Simulation summary

- the gas-phase addition WOCl4 + BH3 → WH(BH2O)Cl4: ωB97X-D3(BJ) W partial charge in the first reactant (Hirshfeld scheme) 0.69 e, internuclear distance of the reacting B–H bond in the second reactant 1.20 Å, Mayer bond order of the second reactant's reacting boron–hydrogen bond 0.98, Hirshfeld charge on B in the second reactant 0.18 e
- gas-phase CH3OH activation by W(CO)5 through oxidative addition to yield WH(CH3O)(CO)5: ωB97X-D3(BJ) W partial charge in the first reactant (Hirshfeld scheme) 0.13 e, internuclear distance of the reacting O–H bond in the second reactant 0.96 Å, Mayer bond order of the second reactant's reacting oxygen–hydrogen bond 0.98, Hirshfeld charge on O in the second reactant -0.26 e
- addition WO2Cl2(g) + BH3(g) → WH(O)(BH2O)Cl2(g): ωB97X-D3(BJ) W partial charge in the first reactant (Hirshfeld scheme) 0.78 e, internuclear distance of the reacting B–H bond in the second reactant 1.20 Å, Mayer bond order of the second reactant's reacting boron–hydrogen bond 0.98, Hirshfeld charge on B in the second reactant 0.18 e
- the gas-phase addition WOF4 + BH3 → WH(BH2O)F4: ωB97X-D3(BJ) W partial charge in the first reactant (Hirshfeld scheme) 1.01 e, internuclear distance of the reacting B–H bond in the second reactant 1.20 Å, Mayer bond order of the second reactant's reacting boron–hydrogen bond 0.98, Hirshfeld charge on B in the second reactant 0.18 e